Simulation summary

Si dangling bond backed by three C near the nitrided SiO₂/4H-SiC interface on the polar faces, 0.7 Å into the 4H-SiC from interface 1, the Si face, (0001), of 4H-SiC against nitrided SiO2, total charge +1, reaction: Si-H → bare Si + H on a nearby anion / HSE06 + transition-state theory with a kT/h prefactor (remark: one path at one site in one model; this method missed its lab check) / common logarithm of the zero-point-corrected back-reaction rate in s⁻¹ at 125 °C: 3.0 / common logarithm of the zero-point-corrected back-reaction rate in s⁻¹ at 400 °C: 7.3
Ge dangling bond back-bonded to three Si atoms near the SiO₂/relaxed Si₀.₇₅Ge₀.₂₅(001) interface, 0.5 Å into the Si0.75Ge0.25 from interface 2, total charge 0, reaction: Ge• + HF → Ge-F + H / r2SCAN + transition-state theory with a kT/h prefactor (remark: one path at one site in one model; the released atom ends up bonded, not free; the products have a lower arrangement; not checked against measurements) / common logarithm of the zero-point-corrected back-reaction rate in s⁻¹ at 125 °C: -2.8 / common logarithm of the zero-point-corrected back-reaction rate in s⁻¹ at 400 °C: 3.8
an O vacancy near the interface of amorphous SiO2 on β-Ga2O3(-201), 1.7 Å into the β-Ga2O3 from interface 1, total charge +2, reaction: H in the O vacancy + H on a nearby anion → the vacancy + H2 / HSE06 + transition-state theory with a kT/h prefactor (remark: one path at one site in one model; not checked against measurements) / common logarithm of the zero-point-corrected back-reaction rate in s⁻¹ at 125 °C: 5.5 / common logarithm of the zero-point-corrected back-reaction rate in s⁻¹ at 400 °C: 8.8
an O vacancy near the interface of HfO2 on GaN(0001), 3.0 Å into the amorphous HfO2 from interface 1, the Ga face, (0001), of GaN against HfO2, total charge +1, reaction: H in the O vacancy → the vacancy + H on a nearby anion / HSE06 + transition-state theory with a kT/h prefactor (remark: one path at one site in one model; the products have a lower arrangement; not checked against measurements) / common logarithm of the zero-point-corrected back-reaction rate in s⁻¹ at 125 °C: 9.4 / common logarithm of the zero-point-corrected back-reaction rate in s⁻¹ at 400 °C: 11.1
unsaturated bond on a Si atom bonded to three other Si atoms, close to the interface of HfSiO₄ on Si(001), 0.6 Å into the Si from interface 1, the upper (001) face of Si against HfSiO4, total charge +1, reaction: Si-H → bare Si + H in a nearby bond / r2SCAN + transition-state theory with a kT/h prefactor (remark: one path at one site in one model; the same calculation in HSE06 missed its lab check) / common logarithm of the zero-point-corrected back-reaction rate in s⁻¹ at 125 °C: 2.6 / common logarithm of the zero-point-corrected back-reaction rate in s⁻¹ at 400 °C: 7.0
regular Hf-O bond near the interface of an orthorhombic Hf₀.₅Zr₀.₅O₂(100) film on amorphous SiO₂, 0.2 Å into the orthorhombic Hf0.5Zr0.5O2 from interface 1, total charge 0, reaction: among the atoms of Hf-O + HF, a step that breaks Zr-O, Hf-O, Hf-O, Hf-O, Si-O and F-H and forms Zr-O, Hf-O, Hf-O, Si-F and O-H / HSE06 + transition-state theory with a kT/h prefactor (remark: one path at one site in one model; a more direct path may be much lower; an end point may not be fully relaxed; the path dips below its end; not checked against measurements) / common logarithm of the zero-point-corrected back-reaction rate in s⁻¹ at 125 °C: -5.4 / common logarithm of the zero-point-corrected back-reaction rate in s⁻¹ at 400 °C: 2.3